DFT results

[r²SCAN] amorphous 1:1:2 indium-gallium-zinc oxide, O atom (bonded to 3 In and 1 Zn; 3.51 Å from the defect) at interstitial H (charge +1; as a hydroxyl; nearest metals Ga at 2.5 Å, In at 2.6 Å, In at 2.7 Å, Ga at 2.9 Å and Zn at 3.0 Å) (remark: not checked against measurements; a learned potential made the glass; without the cell's charged background, about 0.2 eV higher per unit of positive charge; with the core hole its sign may differ): O 1s binding energy shift in the initial-state approximation, relative to the O mean in the pristine film = -0.01 eV, ΔE_B(O 1s, initial state) with respect to the same site in the defect-free cell = 0.12 eV
[r²SCAN] amorphous 3:1:2 indium-gallium-zinc oxide, O atom (bonded to 3 In and 1 Zn; 3.17 Å from the defect) at an O vacancy with one H 4.4 Å away (charge -1; as H on metal; the missing O was bonded to 3 In; the metals nearest to the vacant site are In at 1.5 Å, In at 2.2 Å, Ga at 2.5 Å, In at 2.7 Å and In at 3.5 Å) (remark: not checked against measurements; a learned potential made the glass; it may ionize in a larger cell; metals trap two of the electrons, and in HSE06 such forms are almost never as stable as charge +1; includes a lasting rearrangement of the glass; without the cell's charged background, about 0.2 eV higher per unit of positive charge; with the core hole its sign may differ): O 1s binding energy shift in the initial-state approximation, relative to the O mean in the pristine film = 0.00 eV, ΔE_B(O 1s, initial state) with respect to the same site in the defect-free cell = 0.07 eV
[r²SCAN] amorphous In-Ga-Zn oxide (In:Ga:Zn = 1:3:6), O atom (bonded to 3 In; to 3 In and 1 Zn without the defect; 3.19 Å from the defect) at interstitial H (charge +1; as a hydroxyl; nearest metals Zn at 2.3 Å, Zn at 2.4 Å, Zn at 2.5 Å, Zn at 2.6 Å and In at 2.8 Å) (remark: not checked against measurements; a learned potential made the glass; includes a lasting rearrangement of the glass; without the cell's charged background, about 0.2 eV higher per unit of positive charge; with the core hole its sign may differ): O 1s binding energy shift in the initial-state approximation, relative to the O mean in the pristine film = -0.45 eV, ΔE_B(O 1s, initial state) with respect to the same site in the defect-free cell = -0.13 eV
[r²SCAN] amorphous InZnO_x (In/Zn = 1/1), O atom (bonded to 2 In and 2 Zn; 3.91 Å from the defect) at an O vacancy holding one H (charge +1; as H on metal; the missing O was bonded to 1 In and 2 Zn; nearest metals Zn at 1.7 Å, Zn at 1.9 Å, In at 2.2 Å, Zn at 3.3 Å and Zn at 3.5 Å) (remark: not checked against measurements; a learned potential made the glass; without the cell's charged background, about 0.2 eV higher per unit of positive charge; with the core hole its sign may differ): O 1s binding energy shift in the initial-state approximation, relative to the O mean in the pristine film = 0.18 eV, ΔE_B(O 1s, initial state) with respect to the same site in the defect-free cell = 0.05 eV
[r²SCAN] amorphous GaZnO_x (Ga/Zn = 5/1), O atom (bonded to 2 Ga and 1 Zn; 3.37 Å from the defect) at interstitial H (charge -1; as a hydroxyl; nearest metals Ga at 2.4 Å, Ga at 2.5 Å, Zn at 2.8 Å, Ga at 2.9 Å and Ga at 3.0 Å) (remark: not checked against measurements; a learned potential made the glass; metals trap two of the electrons; includes a lasting rearrangement of the glass; without the cell's charged background, about 0.2 eV higher per unit of positive charge; with the core hole its sign may differ): O 1s binding energy shift in the initial-state approximation, relative to the O mean in the pristine film = 0.06 eV, ΔE_B(O 1s, initial state) with respect to the same site in the defect-free cell = -0.27 eV
[r²SCAN] amorphous Ga-Zn oxide (Ga:Zn = 1:5), O atom (bonded to 2 Ga and 2 Zn; 2.86 Å from the defect) at an O vacancy holding one H (charge -1; as H on metal; the missing O was bonded to 2 Ga and 1 Zn; nearest metals Ga at 1.6 Å, Zn at 2.0 Å, Ga at 2.9 Å, Zn at 3.0 Å and Zn at 3.3 Å) (remark: not checked against measurements; a learned potential made the glass; metals trap two of the electrons, and in HSE06 such forms are almost never as stable as charge +1; without the cell's charged background, about 0.2 eV higher per unit of positive charge; with the core hole its sign may differ): O 1s binding energy shift in the initial-state approximation, relative to the O mean in the pristine film = 0.48 eV, ΔE_B(O 1s, initial state) with respect to the same site in the defect-free cell = 0.01 eV
[r²SCAN] amorphous InZnO_x (In/Zn = 1/2), O atom (bonded to 1 In and 3 Zn; 2.82 Å from the defect) at an O vacancy holding one H (charge +1; as H on metal; the missing O was bonded to 2 In and 1 Zn; nearest metals Zn at 1.8 Å, In at 2.0 Å, In at 2.3 Å, In at 3.2 Å and Zn at 3.5 Å) (remark: not checked against measurements; a learned potential made the glass; without the cell's charged background, about 0.2 eV higher per unit of positive charge; with the core hole its sign may differ): O 1s binding energy shift in the initial-state approximation, relative to the O mean in the pristine film = 0.06 eV, ΔE_B(O 1s, initial state) with respect to the same site in the defect-free cell = 0.13 eV
[r²SCAN] amorphous 2:3:1 indium-gallium-zinc oxide, O atom (bonded to 1 In, 2 Ga and 1 Zn; 3.35 Å from the defect) at interstitial H (charge +1; as a hydroxyl; nearest metals Ga at 2.4 Å, Ga at 2.5 Å, In at 2.7 Å, Ga at 2.9 Å and Ga at 3.0 Å) (remark: not checked against measurements; a learned potential made the glass; without the cell's charged background, about 0.2 eV higher per unit of positive charge; with the core hole its sign may differ): O 1s binding energy shift in the initial-state approximation, relative to the O mean in the pristine film = 0.27 eV, ΔE_B(O 1s, initial state) with respect to the same site in the defect-free cell = 0.30 eV
[r²SCAN] amorphous In-Zn oxide (In:Zn = 1:3), O atom (bonded to 2 In and 2 Zn; 3.83 Å from the defect) at an O vacancy (charge +2; the missing O was bonded to 4 Zn; nearest metals Zn at 1.9 Å, Zn at 2.1 Å, Zn at 2.4 Å, Zn at 2.9 Å and Zn at 2.9 Å) (remark: not checked against measurements; a learned potential made the glass; without the cell's charged background, about 0.2 eV higher per unit of positive charge; with the core hole its sign may differ): O 1s binding energy shift in the initial-state approximation, relative to the O mean in the pristine film = 0.14 eV, ΔE_B(O 1s, initial state) with respect to the same site in the defect-free cell = 0.09 eV
[r²SCAN] amorphous GaZnO_x (Ga/Zn = 1/2), O atom (bonded to 1 Ga and 3 Zn; 3.53 Å from the defect) at an O vacancy (charge 0; the missing O was bonded to 1 Ga and 2 Zn; nearest metals Ga at 1.5 Å, Zn at 1.5 Å, Zn at 2.1 Å, Ga at 3.2 Å and Zn at 3.4 Å) (remark: not checked against measurements; a learned potential made the glass; with the core hole its sign may differ): O 1s binding energy shift in the initial-state approximation, relative to the O mean in the pristine film = 0.58 eV, ΔE_B(O 1s, initial state) with respect to the same site in the defect-free cell = 0.10 eV
[r²SCAN] amorphous InGaO_x (In/Ga = 3/1), O atom (bonded to 3 In and 1 Ga; to 2 In and 2 Ga without the defect; 2.82 Å from the defect) at interstitial H (charge -1; as a hydroxyl; nearest metals Ga at 2.3 Å, In at 2.6 Å, In at 2.8 Å, Ga at 3.0 Å and In at 3.3 Å) (remark: not checked against measurements; a learned potential made the glass; the structure isn't a minimum in HSE06; it may ionize in a larger cell; metals trap two of the electrons, and in HSE06 such forms are almost never as stable as charge +1; includes a lasting rearrangement of the glass; without the cell's charged background, about 0.2 eV higher per unit of positive charge; with the core hole its sign may differ): O 1s binding energy shift in the initial-state approximation, relative to the O mean in the pristine film = -0.11 eV, ΔE_B(O 1s, initial state) with respect to the same site in the defect-free cell = -0.36 eV
[r²SCAN] amorphous Ga-Zn oxide (Ga:Zn = 2:1), O atom (bonded to 2 Ga and 2 Zn; to 1 Ga and 2 Zn without the defect; 3.80 Å from the defect) at an O vacancy with one H 2.5 Å away (charge -1; as H on metal; the missing O was bonded to 2 Ga and 2 Zn; the metals nearest to the vacant site are Zn at 1.6 Å, Ga at 2.1 Å, Ga at 2.2 Å, Zn at 2.4 Å and Ga at 3.6 Å) (remark: not checked against measurements; a learned potential made the glass; metals trap two of the electrons; without the cell's charged background, about 0.2 eV higher per unit of positive charge; with the core hole its sign may differ): O 1s binding energy shift in the initial-state approximation, relative to the O mean in the pristine film = -0.40 eV, ΔE_B(O 1s, initial state) with respect to the same site in the defect-free cell = 0.71 eV
[r²SCAN] amorphous InZnO_x (In/Zn = 1/5), O atom (bonded to 1 In and 2 Zn; 3.71 Å from the defect) at an O vacancy holding one H (charge +1; as H on metal; the missing O was bonded to 4 Zn; nearest metals Zn at 1.9 Å, Zn at 1.9 Å, Zn at 2.1 Å, Zn at 2.6 Å and Zn at 3.2 Å) (remark: not checked against measurements; a learned potential made the glass; without the cell's charged background, about 0.2 eV higher per unit of positive charge; with the core hole its sign may differ): O 1s binding energy shift in the initial-state approximation, relative to the O mean in the pristine film = -0.29 eV, ΔE_B(O 1s, initial state) with respect to the same site in the defect-free cell = 0.01 eV
[r²SCAN] amorphous 1:3:2 indium-gallium-zinc oxide, O atom (neighbours Ga at 1.82 Å (which has 4 O), Zn at 1.91 Å (4 O), Zn at 1.94 Å (4 O); 2.64 Å from the defect) at interstitial H (charge -1; as H on metal; nearest metals Zn at 1.6 Å, Ga at 1.9 Å, Ga at 2.7 Å, Zn at 2.7 Å and Zn at 3.6 Å) (remark: not checked against measurements; a learned potential made the glass; usually not the lowest form at this charge; without the cell's charged background, about 0.2 eV higher per unit of positive charge; with the core hole its sign may differ): O 1s binding energy shift in the initial-state approximation, relative to the O mean in the pristine film = -0.76 eV, ΔE_B(O 1s, initial state) with respect to the same site in the defect-free cell = -1.01 eV
[r²SCAN] amorphous 3:1:1 indium-gallium-zinc oxide, O atom (bonded to 2 In and 2 Zn; to 2 In, 1 Ga and 2 Zn without the defect; 2.66 Å from the defect) at an O vacancy (charge +2; the missing O was bonded to 2 In and 2 Zn; nearest metals Zn at 2.2 Å, In at 2.5 Å, Zn at 2.6 Å, In at 2.7 Å and Zn at 3.6 Å) (remark: not checked against measurements; a learned potential made the glass; without the cell's charged background, about 0.2 eV higher per unit of positive charge; with the core hole its sign may differ): O 1s binding energy shift in the initial-state approximation, relative to the O mean in the pristine film = 0.15 eV, ΔE_B(O 1s, initial state) with respect to the same site in the defect-free cell = 0.35 eV
[r²SCAN] amorphous InGaO_x (In/Ga = 2/1), O atom (bonded to 3 In and 1 Ga; 2.97 Å from the defect) at interstitial H (charge +1; as a hydroxyl; nearest metals In at 2.5 Å, In at 2.6 Å, In at 2.7 Å, In at 2.7 Å and Ga at 3.2 Å) (remark: not checked against measurements; a learned potential made the glass; without the cell's charged background, about 0.2 eV higher per unit of positive charge; with the core hole its sign may differ): O 1s binding energy shift in the initial-state approximation, relative to the O mean in the pristine film = -0.15 eV, ΔE_B(O 1s, initial state) with respect to the same site in the defect-free cell = 0.03 eV
[r²SCAN] amorphous 1:2:1 indium-gallium-zinc oxide, O atom (bonded to 2 In and 2 Zn; 3.10 Å from the defect) at an O vacancy (charge 0; the missing O was bonded to 1 In, 1 Ga and 1 Zn; nearest metals In at 1.3 Å, Ga at 1.7 Å, Zn at 3.2 Å, In at 3.4 Å and Zn at 3.5 Å) (remark: not checked against measurements; a learned potential made the glass; includes a lasting rearrangement of the glass; with the core hole its sign may differ): O 1s binding energy shift in the initial-state approximation, relative to the O mean in the pristine film = 0.12 eV, ΔE_B(O 1s, initial state) with respect to the same site in the defect-free cell = 0.39 eV
[r²SCAN] amorphous GaZnO_x (Ga/Zn = 1/1), O atom (bonded to 3 Ga; 3.18 Å from the defect) at an O vacancy (charge 0; the missing O was bonded to 2 Ga and 1 Zn; nearest metals Ga at 1.5 Å, Ga at 1.7 Å, Zn at 2.5 Å, Ga at 3.5 Å and Ga at 3.8 Å) (remark: not checked against measurements; a learned potential made the glass; with the core hole its sign may differ): O 1s binding energy shift in the initial-state approximation, relative to the O mean in the pristine film = 0.11 eV, ΔE_B(O 1s, initial state) with respect to the same site in the defect-free cell = 0.06 eV
[r²SCAN] amorphous 2:1:2 indium-gallium-zinc oxide, O atom (bonded to 2 In and 1 Ga; 2.74 Å from the defect) at interstitial H (charge -1; as H on metal; nearest metals Zn at 1.7 Å, Zn at 1.7 Å, In at 3.2 Å, In at 3.2 Å and Zn at 3.5 Å) (remark: not checked against measurements; a learned potential made the glass; usually not the lowest form at this charge; without the cell's charged background, about 0.2 eV higher per unit of positive charge; with the core hole its sign may differ): O 1s binding energy shift in the initial-state approximation, relative to the O mean in the pristine film = 0.06 eV, ΔE_B(O 1s, initial state) with respect to the same site in the defect-free cell = -0.01 eV
[r²SCAN] amorphous In-Ga-Zn oxide (In:Ga:Zn = 10:1:1), O atom (bonded to 4 In; 3.28 Å from the defect) at interstitial H (charge -1; as H on metal; nearest metals Ga at 1.6 Å, In at 2.9 Å, In at 3.1 Å, Zn at 3.2 Å and In at 3.3 Å) (remark: not checked against measurements; a learned potential made the glass; the structure isn't a minimum in HSE06; usually not the lowest form at this charge; without the cell's charged background, about 0.2 eV higher per unit of positive charge; with the core hole its sign may differ): O 1s binding energy shift in the initial-state approximation, relative to the O mean in the pristine film = 0.68 eV, ΔE_B(O 1s, initial state) with respect to the same site in the defect-free cell = 0.04 eV
[r²SCAN] amorphous InZnO_x (In/Zn = 2/1), O atom (bonded to 2 In and 1 Zn; to 2 In and 2 Zn without the defect; 1.69 Å from the defect) at interstitial H (charge +1; as a hydroxyl; nearest metals Zn at 2.5 Å, In at 2.6 Å, In at 2.7 Å, In at 3.1 Å and Zn at 3.1 Å) (remark: not checked against measurements; a learned potential made the glass; includes a lasting rearrangement of the glass; without the cell's charged background, about 0.2 eV higher per unit of positive charge; with the core hole its sign may differ): O 1s binding energy shift in the initial-state approximation, relative to the O mean in the pristine film = -0.36 eV, ΔE_B(O 1s, initial state) with respect to the same site in the defect-free cell = -0.43 eV
[r²SCAN] amorphous 2:1:3 indium-gallium-zinc oxide, O atom (bonded to 4 Zn; 2.51 Å from the defect) at an O vacancy holding one H (charge -1; as H on metal; the missing O was bonded to 2 In and 2 Zn; nearest metals In at 1.4 Å, In at 2.3 Å, Zn at 2.4 Å, Zn at 3.1 Å and Zn at 3.1 Å) (remark: not checked against measurements; a learned potential made the glass; it may ionize in a larger cell; metals trap two of the electrons, and in HSE06 such forms are almost never as stable as charge +1; without the cell's charged background, about 0.2 eV higher per unit of positive charge; with the core hole its sign may differ): O 1s binding energy shift in the initial-state approximation, relative to the O mean in the pristine film = -0.14 eV, ΔE_B(O 1s, initial state) with respect to the same site in the defect-free cell = -0.48 eV
[r²SCAN] non-crystalline Ga₂O₃, O atom (bonded to 4 Ga; 3.79 Å from the defect) at interstitial H (charge -1; as H on metal; nearest metals Ga at 1.7 Å, Ga at 1.9 Å, Ga at 2.8 Å, Ga at 3.2 Å and Ga at 3.3 Å) (remark: not checked against measurements; a learned potential made the glass; usually not the lowest form at this charge; without the cell's charged background, about 0.2 eV higher per unit of positive charge; with the core hole its sign may differ): O 1s binding energy shift in the initial-state approximation, relative to the O mean in the pristine film = 0.21 eV, ΔE_B(O 1s, initial state) with respect to the same site in the defect-free cell = -0.58 eV
[r²SCAN] amorphous 1:4:1 indium-gallium-zinc oxide, O atom (bonded to 3 Ga; 2.52 Å from the defect) at an O vacancy holding one H (charge -1; as H on metal; the missing O was bonded to 1 In, 1 Ga and 1 Zn; nearest metals Zn at 2.2 Å, Ga at 2.2 Å, In at 2.5 Å, Ga at 2.8 Å and Zn at 3.1 Å) (remark: not checked against measurements; a learned potential made the glass; it may ionize in a larger cell; metals trap two of the electrons, and in HSE06 such forms are almost never as stable as charge +1; without the cell's charged background, about 0.2 eV higher per unit of positive charge; with the core hole its sign may differ): O 1s binding energy shift in the initial-state approximation, relative to the O mean in the pristine film = 0.08 eV, ΔE_B(O 1s, initial state) with respect to the same site in the defect-free cell = 0.11 eV